Calculated properties

Calculations on AsAlNSb (space group R3m) with rSCAN yield a theoretical E_gap of 0.3 eV.